[Boltzmann equation in r2SCAN+rVV10] CsRbInSb2 [Pnma], temperature: 300: average lattice thermal conductivity at 300 K (r2SCAN+rVV10) = 0.22 W/m·K, worst-direction phonon thermal conductivity k_ph at 300 K (Boltzmann transport, r2SCAN) = 0.19 W/m·K, r2SCAN Boltzmann-transport lattice thermal conductivity anisotropy (highest/lowest direction) at 300 K = 1.25, r2SCAN Boltzmann-equation mean phonon linewidth relative to frequency at 300 K = 5.06 %, off-diagonal share of the lattice thermal conductivity at 300 K from r2SCAN Boltzmann transport = 46.94 %
[Boltzmann equation in r2SCAN+rVV10] rhombohedral SnPtS4 [R-3m], temperature: 300: average lattice thermal conductivity at 300 K (r2SCAN+rVV10) = 36.8 W/m·K, worst-direction phonon thermal conductivity k_ph at 300 K (Boltzmann transport, r2SCAN) = 1.50 W/m·K, r2SCAN Boltzmann-transport lattice thermal conductivity anisotropy (highest/lowest direction) at 300 K = 36.17, r2SCAN Boltzmann-equation mean phonon linewidth relative to frequency at 300 K = 1.00 %, off-diagonal share of the lattice thermal conductivity at 300 K from r2SCAN Boltzmann transport = 0.00 %
[Boltzmann equation in r2SCAN+rVV10] cubic CoZn3S4 [P-43m], temperature: 300 (remark: without scattering by spins): average lattice thermal conductivity at 300 K (r2SCAN+rVV10) = 40.8 W/m·K, worst-direction phonon thermal conductivity k_ph at 300 K (Boltzmann transport, r2SCAN) = 40.75 W/m·K, r2SCAN Boltzmann-transport lattice thermal conductivity anisotropy (highest/lowest direction) at 300 K = 1.00
[Boltzmann equation in r2SCAN+rVV10] HgCdSn2P4 [I-4], temperature: 300: average lattice thermal conductivity at 300 K (r2SCAN+rVV10) = 4.8 W/m·K, worst-direction phonon thermal conductivity k_ph at 300 K (Boltzmann transport, r2SCAN) = 4.47 W/m·K, r2SCAN Boltzmann-transport lattice thermal conductivity anisotropy (highest/lowest direction) at 300 K = 1.11, r2SCAN Boltzmann-equation mean phonon linewidth relative to frequency at 300 K = 0.84 %, off-diagonal share of the lattice thermal conductivity at 300 K from r2SCAN Boltzmann transport = 1.15 %
[Boltzmann equation in r2SCAN+rVV10] tetragonal AgBa8P5 [I-4], temperature: 300: average lattice thermal conductivity at 300 K (r2SCAN+rVV10) = 1.12 W/m·K, worst-direction phonon thermal conductivity k_ph at 300 K (Boltzmann transport, r2SCAN) = 1.10 W/m·K, r2SCAN Boltzmann-transport lattice thermal conductivity anisotropy (highest/lowest direction) at 300 K = 1.05, r2SCAN Boltzmann-equation mean phonon linewidth relative to frequency at 300 K = 3.30 %, off-diagonal share of the lattice thermal conductivity at 300 K from r2SCAN Boltzmann transport = 15.00 %
[Boltzmann equation in r2SCAN+rVV10] CdAl2SiN4 [Pmn21], temperature: 300: average lattice thermal conductivity at 300 K (r2SCAN+rVV10) = 54.2 W/m·K, worst-direction phonon thermal conductivity k_ph at 300 K (Boltzmann transport, r2SCAN) = 46.51 W/m·K, r2SCAN Boltzmann-transport lattice thermal conductivity anisotropy (highest/lowest direction) at 300 K = 1.32, r2SCAN Boltzmann-equation mean phonon linewidth relative to frequency at 300 K = 0.42 %, off-diagonal share of the lattice thermal conductivity at 300 K from r2SCAN Boltzmann transport = 0.35 %
[Boltzmann equation in r2SCAN+rVV10] orthorhombic InNaCs2Sb2 [Ibam], temperature: 300: average lattice thermal conductivity at 300 K (r2SCAN+rVV10) = 1.19 W/m·K, worst-direction phonon thermal conductivity k_ph at 300 K (Boltzmann transport, r2SCAN) = 0.61 W/m·K, r2SCAN Boltzmann-transport lattice thermal conductivity anisotropy (highest/lowest direction) at 300 K = 2.79, r2SCAN Boltzmann-equation mean phonon linewidth relative to frequency at 300 K = 2.00 %, off-diagonal share of the lattice thermal conductivity at 300 K from r2SCAN Boltzmann transport = 5.00 %
[Boltzmann equation in r2SCAN+rVV10] ZnAlAsSe [R3m], temperature: 300: average lattice thermal conductivity at 300 K (r2SCAN+rVV10) = 19.3 W/m·K, worst-direction phonon thermal conductivity k_ph at 300 K (Boltzmann transport, r2SCAN) = 17.13 W/m·K, r2SCAN Boltzmann-transport lattice thermal conductivity anisotropy (highest/lowest direction) at 300 K = 1.19, r2SCAN Boltzmann-equation mean phonon linewidth relative to frequency at 300 K = 0.64 %, off-diagonal share of the lattice thermal conductivity at 300 K from r2SCAN Boltzmann transport = 0.33 %
[Boltzmann equation in r2SCAN+rVV10] rhombohedral ordered WSe1.5S0.5 [R3m], temperature: 300: average lattice thermal conductivity at 300 K (r2SCAN+rVV10) = 49.9 W/m·K, r2SCAN Boltzmann-equation mean phonon linewidth relative to frequency at 300 K = 0.20 %, off-diagonal share of the lattice thermal conductivity at 300 K from r2SCAN Boltzmann transport = 0.21 %
[Boltzmann equation in r2SCAN+rVV10] HgZnS2 [I-42d], temperature: 300: average lattice thermal conductivity at 300 K (r2SCAN+rVV10) = 1.09 W/m·K, worst-direction phonon thermal conductivity k_ph at 300 K (Boltzmann transport, r2SCAN) = 1.06 W/m·K, r2SCAN Boltzmann-transport lattice thermal conductivity anisotropy (highest/lowest direction) at 300 K = 1.08, r2SCAN Boltzmann-equation mean phonon linewidth relative to frequency at 300 K = 3.20 %, off-diagonal share of the lattice thermal conductivity at 300 K from r2SCAN Boltzmann transport = 10.73 %
[Boltzmann equation in r2SCAN+rVV10] trigonal MoW2S6 [P3m1], temperature: 300: average lattice thermal conductivity at 300 K (r2SCAN+rVV10) = 103.6 W/m·K, r2SCAN Boltzmann-equation mean phonon linewidth relative to frequency at 300 K = 0.16 %, off-diagonal share of the lattice thermal conductivity at 300 K from r2SCAN Boltzmann transport = 0.05 %
[Boltzmann equation in r2SCAN+rVV10] GaAlSb2 [P-4m2], temperature: 300: average lattice thermal conductivity at 300 K (r2SCAN+rVV10) = 41.7 W/m·K, worst-direction phonon thermal conductivity k_ph at 300 K (Boltzmann transport, r2SCAN) = 38.78 W/m·K, r2SCAN Boltzmann-transport lattice thermal conductivity anisotropy (highest/lowest direction) at 300 K = 1.11, r2SCAN Boltzmann-equation mean phonon linewidth relative to frequency at 300 K = 0.42 %, off-diagonal share of the lattice thermal conductivity at 300 K from r2SCAN Boltzmann transport = 0.08 %